Simulation summary

1. Ir(111)-(2×2) with 0.25 ML of O in fcc sites, O atom (in CO; bonded to C) of reacted COS (split into CO (on Ir) and S (on Ir)), coverage 0.98 per nm²: r2SCAN ΔSCF on r2SCAN+rVV10 geometries (remark: its lab check passed, but had no case like this; other products may be lower) core-level O 1s binding energy (from the Fermi level, calibrated to one measured line) 532.16 eV
2. Al(Me-amd)I adsorbed on Al/Ni-terminated NiAl(110), Me-amd: N,N'-dimethylacetamidinate: rev-vdW-DF2 shortest bond from adsorbate Al to surface Ni 2.42 Å, shortest bond from adsorbate Al to surface Al 2.79 Å, shortest bond from adsorbate N to surface Al 2.23 Å, Al-N bond length within the adsorbate 1.99 Å, longest C-N bond length within the adsorbate 1.47 Å, Al-C bond length within the adsorbate 2.44 Å